formula & symmetry & case & method & remark & result \\
\hline
gaseous NbF4Cl & - & name: chlorotetrafluoroniobium & G0W0@ωB97X-D3(BJ)//ωB97X-D3(BJ) & not checked against measurements & negative of the energy of occupied level 7 relative to vacuum, counted from the highest, degenerate levels grouped 16.0 eV; negative of the energy of occupied level 8 relative to vacuum, counted from the highest, degenerate levels grouped 16.4 eV; negative of the energy of occupied level 9 relative to vacuum, counted from the highest, degenerate levels grouped 17.0 eV; negative of the energy of occupied level 10 relative to vacuum, counted from the highest, degenerate levels grouped 17.4 eV; negative of the energy of occupied level 11 relative to vacuum, counted from the highest, degenerate levels grouped 18.1 eV; negative of the energy of occupied level 12 relative to vacuum, counted from the highest, degenerate levels grouped 25.7 eV \\
the third transition state in the aqueous cleavage of the Si-C bond of SiF3-CH2Cl (a cluster model of a low-k film, as made or after a plasma) by F⁻ & - & 3 further explicit waters, etchant at 1 mol/L, associative path; at this point: Si-C breaks and H transfer & ωB97M-V/SMD//B3LYP-D4 & - & Wiberg bond index of the Si–C bond to the leaving group 0.26; IAO partial charge of the central Si 2.00 e; intrinsic atomic orbital (IAO) charge of the departing carbon -0.70 e \\
SiH3SiH2 adsorbed on Ru/Si-terminated CsCl-type RuSi(110) precovered with 3.1 PF3 per nm² & - & slab cell with a surface area of 0.97 nm² & rev-vdW-DF2 & this method missed its lab check on clean surfaces; an adsorbate has partly split; a bond is so stretched that an adsorbate may be little more than its pieces; an adsorbed state may be short-lived & adsorption energy relative to that on the clean surface (positive = destabilized) 0.38 eV \\
polar orthorhombic hafnium dioxide & No. 29 & defect pair of an oxygen-site vacancy and silicon at the hafnium position, charge -1, spin 1/2, on the O site with 3 Hf at a mean 2.10 Å, about C1 symmetry, nucleus: O with 1 Si at 1.75 Å and 2 Hf at 2.08 to 2.24 Å, 1.75 Å from the atom with the most spin & DD-PBE0 on HSE06 geometries & the electron may be partly the host's own & isotropic ¹⁷O HFCC -16.2 MHz; anisotropic ¹⁷O hyperfine coupling constant b (A∥ = a + 2b) -5.55 MHz; ∫(ρ↑ − ρ↓) dV over the atom's Voronoi cell 0.037 electrons \\
Br/Si(111), coverage 15.6 Br nm⁻², adsorbed on the clean 2×2 adatom/rest-atom reconstruction & - & removal of one surface atom as SiBr3(g), 1.53 nm² slab cell & RPBE//r2SCAN+rVV10 & not checked against measurements; a rebuilt layer, which a real surface needn't reach; an upper bound & removal energy at the easiest site found, with any ligands taken from the surface 0.67 eV \\
bare monoclinic ZrO2(-111) & - & ligand transfer O* + COCl2 → O-COCl* + Cl*, which hands Cl to a top Zr atom (originally bonded to 6 O), 1.33 nm² cell & rev-vdW-DF2//r2SCAN+rVV10 & not checked against measurements; a lower path may exist & intrinsic activation energy (relative to the adsorbed reactant) 0.18 eV; saddle-point energy relative to the separated reactants -0.52 eV; activation energy of the reverse reaction 1.98 eV; effective barrier, defined as the largest rise from any state to a later state 0.18 eV \\
O/NiAl(110) (single adatom, bare surface) & - & - & transition-state theory on r2SCAN+rVV10 & this method missed its lab check on barriers & single-path hopping rate in the most favourable direction at 25 °C 0.00027 s⁻¹; single-path hopping rate in the most favourable direction at 100 °C 0.56 s⁻¹; single-path hopping rate in the most favourable direction at 250 °C 3300 s⁻¹; single-path hopping rate in the most favourable direction at 400 °C 420000 s⁻¹ \\
β-Si3N4(0001) with 6.0 NH2 and 6.0 NH per nm² & - & reaction N-H* + Sn(tBu)(NMe2)3 → N-Sn(tBu)(NMe2)2* + HNMe2 (first ligand exchange), 1.50 nm² cell & HSE06-D3(BJ)//r2SCAN+rVV10 & not checked against measurements; includes a rearrangement after desorption & E$_{des}$ of the gas-phase product -0.84 eV \\
B1 tantalum(IV) carbide & - & diffusion of the $\mathrm{In_{Ta}}$-$\mathrm{V_{Ta}}$ complex, path: the lowest for long-range travel & GGA-PBEsol & not checked against measurements & migration barrier E$_{m}$ 5.40 eV \\
amorphous SiO$_{2}$ (OH/Si = 1/6, modeled as Si$_{36}$O$_{75}$H$_{6}$) & - & reaction Si-O + H2S → Si-SH + H-O of one molecule with one Si-O bond, single 1.61 Å bond picked for low TS energy, attacked Si 4-fold coordinated by O, leaving O 2-fold coordinated by Si, bond angle at that O 140° & r2SCAN+rVV10 & the glass is a bond-switching model; the highest of 2 saddles; rough, as the saddle's unstable mode wasn't resolved & ZPE of the transition state minus that of the free gas and the empty glass 0.11 eV \\
Cl on the Si site at the coincidence interface between the (110) face of tetragonal MoSi$_{2}$ and two graphene layers & - & interfacial area of 0.71 nm² per solute, 4:13 surface-cell matching, rotated 13.9°, strains of 2.1% and 1.8% applied to the graphene & RPBE+D4 & the same calculation in r2SCAN missed its lab check; an idealized interface, with no sites tried inside the graphene; its dispersion energy is unsure; its electronic state is unsure & effect of solute on work of separation, per solute atom, Rice-Wang (positive = cohesion-enhancing, negative = embrittling), MoSi$_{2}$-side fracture surface carrying the solute -1.26 eV \\
cyclo[CH(SiI$_{2}$)CHCHCHCH]* → cyclo[CH(SiI)CHCHCHCH]* + I* over Si-terminated HfSi(210) in the b < c < a axis setting & - & - & harmonic transition-state theory on optB88-vdW//rev-vdW-DF2 & the same calculation in rev-vdW-DF2 missed its lab check on barriers & lg(k$_{fwd}$/s⁻¹) at 200 °C 12.3; lg(k$_{fwd}$/s⁻¹) at 300 °C 12.3; lg(k$_{fwd}$/s⁻¹) at 400 °C 12.4; log10 of the backward rate constant in site⁻¹ s⁻¹ at 300 °C and unit coverages 10.9 \\
fluorinated ZnO(10$\bar{1}$0) in the wurtzite structure, 11.9×10¹⁴ F/cm² & - & ligand transfer F* + CH3COCl → Cl* + CH3COF, which hands Cl to a top Zn atom (originally bonded to 4 F and 1 O), 1.34 nm² slab cell & ωB97M-V//r2SCAN+rVV10 & r2SCAN+rVV10 missed its lab check on barriers; a higher saddle may lie on the way; the barrier may be largely the molecule's release from another site; the surface is metastable, as it has a lower form & saddle-point energy relative to the separated reactants -0.54 eV; transition-state energy relative to the adsorbed products 0.62 eV \\
bulk LaCl3 & P63/m & etch reaction LaCl3(s) + HNMe2(g) → LaCl2(NMe2)(g) + HCl(g) & rev-vdW-DF2//r2SCAN+rVV10 & only r2SCAN+rVV10 has a lab check's verdict & energy change of the overall reaction per etched atom 4.35 eV \\
W on the Co site at the Σ11 (113)[1$\bar{1}$0] symmetric tilt grain boundary in fluorite CoSi$_{2}$ & - & solute coverage of one atom per 0.94 nm² & r²SCAN & not checked against measurements; the fracture surfaces are metastable; the host has moments that may be an artifact & free-surface segregation energy from its most stable form, off the lattice sites beside an empty Co site, in bulk CoSi2 (negative if bound) (solute at its most stable site on either fracture surface) -2.03 eV \\
interstitial F near the interface of amorphous Al2O3 on amorphous InGaZnO4 & - & 6.3 Å into the amorphous InGaZnO4 from interface 2, bonded to 2 In at charge +1, bonded to 2 In + 1 Zn at charge -1 & HSE & one site in one model; a metastable level; includes a wider rearrangement of the stack; the defect moves or rebonds away from this site; not converged with the cell's size; its depth differs with its charge; this method missed its lab check & 0/-1 trap level above the valence band edge of amorphous InGaZnO$_{4}$ 0.78 eV; depth of the (0/-1) defect level below the conduction band edge of amorphous InGaZnO$_{4}$ 1.84 eV; 0/-1 trap level above the valence band edge of amorphous Al$_{2}$O$_{3}$ 0.71 eV; depth of the (0/-1) defect level below the conduction band edge of amorphous Al$_{2}$O$_{3}$ 4.72 eV \\
polar orthorhombic (Pca21) HfO2 with Er on 6.25% of the cation sites and compensating vacancies on 1.56% of the O sites & - & clamped to the polar phase's (111) plane at -2% biaxial strain, in its own lowest orientation, one quasi-random Hf30Er2O63 cell & LDA & not checked against measurements; 4f levels left out & computed electronic band gap (counting any defect levels) 3.3 eV \\
polar orthorhombic (Pca21) HfO2 with Gd on 6.25% of the cation sites and compensating vacancies on 1.56% of the O sites & - & (001) film at 0% biaxial strain, one quasi-random Hf30Gd2O63 cell, lowest unconstrained path found for polarization reversal in 32 formula units & r2SCAN+rVV10 & not checked against measurements; the path passes a structure below both polar states & ΔE$_{sw}$ (switching barrier) 34.2 meV per formula unit \\
zinc-blende GaSb & F-43m & vacancy of Sb, net spin 0 μB at charge +1 and 1 μB at charge 0 & DD-r2SCAN & one charge is never the lowest (negative U); one vibration describes it poorly; such values missed their lab check & S$_{HR}$ in charge state +1, from the geometry of charge state 0 36; effective phonon energy ħΩ in charge state +1, along the +1/0 configuration coordinate 10 meV; S$_{HR}$ in charge state 0, from the geometry of charge state +1 32; effective phonon energy ħΩ in charge state 0, along the +1/0 configuration coordinate 10 meV \\
amorphous oxide of Ga and Zn in the atomic ratio 1:2 & - & Ga atom (neighbours O at 1.80, 1.87, 1.89 and 1.89 Å; nearest metal Zn at 2.96 Å; 3.85 Å from the defect) at interstitial H (charge +1; as a hydroxyl; nearest metals Zn at 2.4 Å, Zn at 2.5 Å, Ga at 2.6 Å, Zn at 2.7 Å and Ga at 3.4 Å) & r2SCAN ΔSCF & not checked against measurements; a learned potential made the glass; includes a lasting rearrangement of the glass; without the cell's charged background, about 0.2 eV higher per unit of positive charge & gallium 2p core-level binding energy minus its mean value in the film without defects -0.03 eV \\
homogeneous gas-phase silylation step Co(CH$_{2}$CHCH$_{2}$)(CO)$_{3}$ + SiHCl$_{3}$ → Co(SiCl$_{3}$)(CO)$_{3}$ + CH$_{3}$CHCH$_{2}$ & - & - & transition-state theory with Eckart tunneling on r2SCAN-D4//ωB97X-D3(BJ) & not checked against measurements; part of the path wasn't followed, so the barrier may be higher & log₁₀ of the rate coefficient in cm³ molecule⁻¹ s⁻¹ at 100 °C in the high-pressure limit -25.6; log₁₀ of the rate coefficient in cm³ molecule⁻¹ s⁻¹ at 200 °C in the high-pressure limit -23.4; log₁₀ of the rate coefficient in cm³ molecule⁻¹ s⁻¹ at 300 °C in the high-pressure limit -21.9; log₁₀ of the rate coefficient in cm³ molecule⁻¹ s⁻¹ at 400 °C in the high-pressure limit -20.8 \\
hydroxylated (001) surface of anatase TiO$_{2}$ with 4.7 terminal OH groups per nm² & - & intact adsorbed MoOCl4, surface coverage 0.78 nm⁻² & r2SCAN on r2SCAN+rVV10 geometries & the real surface's full reconstruction is left out & adsorption-induced vacuum level shift ΔE$_{vac}$ (relative to the surface without adsorbate) 0.32 eV \\
single Bi adatom on monolayer WS$_{2}$ & - & before reaction with the surface & HSE06+D3(BJ)//r2SCAN+rVV10 & the same calculation in r2SCAN+rVV10 missed its lab check & energy required to remove the adatom from the surface to vacuum as a free atom 0.52 eV \\
ZnTe & F-43m & Bi on Zn's site & DD-RSH-CAM & a further charge may be stable & most positive stable charge 1 e \\
alpha-quartz SiO2 & P3221 & F on O's site next to S on O's site, net spin 1 μB at charge 0 and 0 μB at charge -1, in a metastable form at charge -1 & r²SCAN & one charge is never the lowest (negative U); such energies were too low in their lab check & vertical emission energy for radiative electron capture at charge state 0 0.07 eV; vertical photoionisation energy for electron release from charge state -1 4.37 eV; vertical emission energy for recombination of a valence band hole with the defect in charge state -1 2.24 eV; vertical absorption energy for exciting a valence band electron to the defect at charge 0 6.54 eV \\
wurtzite BeO with Zn on 50% of the cation sites & - & stress-free, one quasi-random Be24Zn24O48 cell, uniform polarization reversal through the layered hexagonal structure & r2SCAN+rVV10 & - & c-axis spontaneous polarization, half the polarization change on switching 100.8 μC/cm2; average anion displacement relative to the cations 1.147 Å; mean effective charge of an anion over its switching displacement -1.99 e \\
p-OSG (SiCOH) with 2 CH3 per 3 Si (cell composition Si$_{27}$C$_{18}$O$_{45}$H$_{54}$) & - & reaction Si-O + H2S → Si-SH + H-O of one molecule with one Si-O bond, one typical bond, r = 1.63 Å, θ(Si–O–Si) = 143°, nearest neighbors of attacked Si: 3 O and 1 C, of leaving O: 2 Si & PBE0-D3(BJ) on r2SCAN+rVV10 geometries & not checked against measurements; the glass is a bond-switching model & relative energy ΔE of the reactant complex (free gas + empty glass = 0) -0.38 eV \\
A-type lanthanum(III) oxide & - & carbon at the lanthanum position, overall spin moment 2 μB when the defect charge is -3, 1 μB when it is -4 & r²SCAN & the same atoms are lower as another defect; the host also self-traps holes; such values missed their lab check & emission FWHM at 0 K for hole capture in charge state -4 0.45 eV \\
amorphous 2:1:1 indium-gallium-zinc oxide & - & O vacancy holding one H (charge 0; as H on metal; the missing O was bonded to 1 In, 1 Ga and 1 Zn; nearest metals Ga at 1.7 Å, Zn at 1.9 Å, In at 2.5 Å, In at 3.7 Å and In at 3.9 Å) & HSE & not checked against measurements; a learned potential made the glass; it may ionize in a larger cell & E$_{q}$ − ½(E_(q−1) + E_(q+1)) (> 0: charge state q never stable) 2.05 eV \\
CH$_{3}$O on ruthenium(10$\bar{1}$5) with a chd precoverage of 1.2 per nm² & - & 1.69 nm² cell, chd: 1,3-cyclohexadiene & rev-vdW-DF2 & - & d(O_ads–Ru_surf), shortest 2.06 Å; length of the C–H bond in the adsorbed state 1.10 Å; length of the C–O bond in the adsorbed state 1.43 Å \\
single O vacancy in the near-interface region of an amorphous Al$_{2}$O$_{3}$/($\bar{2}$01)-oriented β-Ga$_{2}$O$_{3}$ structure & - & 3.1 Å into the amorphous Al2O3 from interface 1, at a site bonded to 3 Al, Fermi level at the VBM of β-Ga2O3, against O2 molecules & HSE & one site in one model; not checked against measurements & ΔH$_{f}$ (q = +1) 2.40 eV; ΔH$_{f}$ (q = 0) 6.69 eV \\
amorphous 1:4:1 indium-gallium-zinc oxide & - & O atom (of a hydroxyl; neighbours Zn at 1.91 Å (which has 4 O), In at 2.18 Å (6 O); H at 0.973 Å; 0.97 Å from the defect) at interstitial H (charge +1; as a hydroxyl; nearest metals Zn at 2.4 Å, Ga at 2.6 Å, In at 2.7 Å, Ga at 2.9 Å and Ga at 3.3 Å), 1 eV smearing, energy calibration from the experimental ZnO peak position & r2SCAN with half a core hole & such values missed their lab check; a learned potential made the glass & O K-edge absorption onset at a cross section of 0.25 Mb 533.94 eV; O K-edge XAS centroid (528–548 eV) 539.96 eV; E$_{peak}$ (O K-edge XAS, peak 1 of 3) 535.6 eV; O K-edge NEXAFS peak energy (2nd peak out of 3) 539.0 eV; O K-edge photoabsorption peak location (no. 3 of 3) 545.6 eV \\